Co4GaNi3 (P4/mmm) by r2SCAN → density of states N(E) averaged over approximately E_F ± 0.2 eV 0.909 states/eV per atom, spin polarization P close to the Fermi level -63.36 %, highest spin magnetic moment among all atomic sites 1.897 μB
Al5CoCu (R3m) by MVS → density of states N(E) averaged over approximately E_F ± 0.2 eV 0.346 states/eV per atom, spin polarization P close to the Fermi level -29.77 %, highest spin magnetic moment among all atomic sites 1.102 μB
MoRh2 (I4/mmm) by r2SCAN → density of states N(E) averaged over approximately E_F ± 0.2 eV 0.747 states/eV per atom, mean Fermi velocity ⟨v_F⟩ 5.614 10⁵ m/s, VRH shear modulus G 131.8 GPa, VRH Young's modulus 340.2 GPa, second-order elastic constant C11 489.4 GPa, second-order elastic constant C12 122.9 GPa
CCr2GeLaSi (P4mm) by WC → density of states N(E) averaged over approximately E_F ± 0.2 eV 0.750 states/eV per atom, spin polarization P close to the Fermi level 12.56 %, highest spin magnetic moment among all atomic sites 1.175 μB
V (Im-3m), +1.5% uniaxial strain along [111] by rSCAN → density of states N(E) averaged over approximately E_F ± 0.2 eV 1.666 states/eV per atom, mean Fermi velocity ⟨v_F⟩ 4.117 10⁵ m/s
NTi3Zr3 (P1), at 1.5 GPa by PBEsol → density of states N(E) averaged over approximately E_F ± 0.2 eV 1.092 states/eV per atom
C2GaNb4P (P-6m2), at 3 GPa by rSCAN → density of states N(E) averaged over approximately E_F ± 0.2 eV 0.355 states/eV per atom
GeLaNi2Sb (P4/nmm) by PBEsol+SOC → density of states N(E) averaged over approximately E_F ± 0.2 eV 0.504 states/eV per atom